{"compound": "SiMe(NMe2)3 adsorbed on α-cristobalite SiO2(101) with 4.9 single silanols per nm²", "system": "coverage 0.61 per nm², intact", "method": "HSE06-D3//r2SCAN+rVV10", "remark": "the same calculation in r2SCAN+rVV10 missed its lab check", "adsorption energy (negative if bound) [eV]": -1.04}